Simulation summary

HSE06 hybrid DFT predicts that ordered In0.5Ga0.5Bi in I-42d, tetragonal has a DOS within ~0.2 eV of EF of 0.022 states/eV per atom.